amorphous Si3N4 with 4.3 NH2 and 4.3 NH per nm², reaction N-H* + Ru(EtCp)2 → N-Ru(EtCp)* + EtCpH (Ru(EtCp)2 = bis(ethylcyclopentadienyl)ruthenium) at a full inhibitor layer of 1,2,4-triazole (bound by triazole + NH2* → C2H2N3* + NH3; 3.4 per nm²), 1.16 nm² cell by HSE06-D3(BJ)//r2SCAN+rVV10 (remark: not checked against measurements; its edge-sharing tetrahedra may be unusually reactive; one patch of a glass that a learned potential made; the slab has a lower form) => ΔETS (vs. separated reactants) 2.53 eV, activation energy from the adsorbed state 3.48 eV, shift of the transition-state energy by the inhibitor, inhibited less uninhibited surface, each at its best site 0.86 eV, final-state energy with products adsorbed, relative to reactants at infinite separation 1.30 eV, ΔE_rxn (separated reactants → separated products) 2.09 eV
a-InGaZnO (In:Ga:Zn = 4:2:3), O atom (bonded to 1 In and 3 Zn at 1.91 to 2.13 Å), melt-quench model no. 1, without defects by HSE06 on r2SCAN geometries (remark: such values missed their lab check; a learned potential made the glass) => ¹⁷O quadrupolar coupling constant C_Q -2.32 MHz
amorphous TiO2 surface with an OH density of 4.1 nm⁻², reaction MoO2Cl2 → MoO2Cl* + Cl*, in-plane cell area 1.46 nm² by r2SCAN+rVV10 (remark: one patch of a glass that a learned potential made) => qB(reacting O, TS) from Bader charge analysis -1.19 e, qB(reacting Ti, TS) from Bader charge analysis 2.30 e, qB(reacting Mo, TS) from Bader charge analysis 2.63 e, qB(reacting Cl, TS) from Bader charge analysis -0.61 e
wurtzite GaN [P6_3mc], pair made of substitutional Ge on the Ga site and a Ga-site vacancy, charge 0, spin 1, about C1 symmetry, nucleus: Ga with 4 N at 1.92 to 1.97 Å, 4.76 Å from the atom with the most spin by r2SCAN on HSE06 geometries => CQ(⁶⁹Ga) -13.5 MHz, spin density integrated over the atom's Voronoi cell -0.006 electrons
gas-phase reaction RhCp(CO)(NMe3) → RhCp(CO) + NMe3 by a collision-limit estimate on PBE0-D3(BJ) (remark: not checked against measurements; a ground state's spin is unsure) => log10(k∞,max/s⁻¹) at 200 °C 4.2, log10(k∞,max/s⁻¹) at 300 °C 6.8, log10(k∞,max/s⁻¹) at 400 °C 8.6
amorphous InGaZnO4 (cooled at 3 K/ps), O atom (bonded to 4 In; 3.80 Å from the defect) at an O vacancy holding one H (charge +1; as H on metal; the missing O was bonded to 1 In, 1 Ga and 2 Zn; nearest metals Ga at 1.9 Å, Zn at 2.1 Å, Zn at 2.5 Å, In at 2.6 Å and Ga at 3.5 Å) by LAK on r2SCAN geometries (remark: such values missed their lab check; a learned potential made the glass) => ¹⁷O quadrupolar coupling constant C_Q 1.49 MHz
a-InGaZnO (In:Ga:Zn = 5:1:3), O atom (bonded to 3 In and 1 Zn; 3.84 Å from the defect) at interstitial H (charge -1; as a hydroxyl; nearest metals Zn at 2.6 Å, In at 2.8 Å, In at 2.9 Å, In at 3.1 Å and In at 3.1 Å) by DFT-r2SCAN (remark: such values missed their lab check; a learned potential made the glass; metals trap two of the electrons, and in HSE06 such forms are almost never as stable as charge +1; includes a lasting rearrangement of the glass) => ¹⁷O quadrupolar coupling constant C_Q 3.15 MHz, η (EFG) 0.20
Cu ad-cluster of 5 atoms on Rh(111), without surface reaction by DFT-PBEsol (remark: the same calculation in r2SCAN+rVV10 missed its lab check) => energy of the heaped or upright form less the flat-lying form 0.95 eV
loss of one H atom from adsorbed CH3OH to the W(110) surface, leaving CH2OH* and H* by harmonic transition-state theory on optB88-vdW//rev-vdW-DF2 (remark: the same calculation in rev-vdW-DF2 missed its lab check on barriers) => log10 k_fwd (s⁻¹) at 200 °C 4.7, log10 k_fwd (s⁻¹) at 300 °C 6.0, log10 k_fwd (s⁻¹) at 400 °C 6.9, log10 kb (s⁻¹ per site, unit coverages) at 300 °C 1.5, log10 of the reactive uptake coefficient per gas-surface collision at T = 300 °C -2.5
o-phase Hf0.5Zr0.5O2(100) on an amorphous SiO2 layer, O atom (bonded to 1 Si at 1.67 Å, 1 Hf at 2.14 Å and 1 Zr at 2.19 Å; 2.1 Å from the defect's centre; 0.5 Å into the orthorhombic Hf0.5Zr0.5O2 from the interface) at an O vacancy (charge +2; 0.3 Å into the orthorhombic Hf0.5Zr0.5O2 from the interface) in a stack by HSE06 ΔSCF (remark: atoms' shifts narrowly missed their lab check; one small model of the interface; the alloy is an ordered stand-in; includes a wider rearrangement of the stack; atoms move off their sites; the defect has rebonded away from its first site) => O 1s binding energy shift with respect to the same atom without the defect 1.84 eV
gaseous SiCl2(NHtBu), name: (tert-butylamido)dichlorosilicon by ωB97M-V//ωB97X-D3(BJ) => Si 3p component of the MO hosting the attached electron after geometry relaxation of the anion 32 %, Si 3s component of the MO hosting the attached electron after geometry relaxation of the anion 30 %, Cl 3p component of the MO hosting the attached electron after geometry relaxation of the anion 23 %, N 2p component of the MO hosting the attached electron after geometry relaxation of the anion 6 %, RMS radius of the excess-electron orbital in the relaxed anion 2.0 Å
a-InGaZnO (In:Ga:Zn = 2:1:1), O atom (neighbours Ga at 1.88 Å (which has 3 O), Ga at 2.03 Å (5 O), Zn at 2.18 Å (3 O), In at 2.23 Å (5 O); 2.46 Å from the defect) at an O vacancy holding one H (charge -1; as H on metal; the missing O was bonded to 2 Ga and 1 Zn; nearest metals Ga at 1.7 Å, Ga at 1.9 Å, Zn at 2.4 Å, Ga at 2.6 Å and Ga at 3.7 Å) by LAK ΔSCF on r2SCAN geometries (remark: not checked against measurements; a learned potential made the glass; the structure isn't a minimum in HSE06; metals trap two of the electrons, and in HSE06 such forms are almost never as stable as charge +1; without the cell's charged background, about 0.2 eV higher per unit of positive charge) => O 1s BE shift vs. mean O BE of the defect-free film 0.58 eV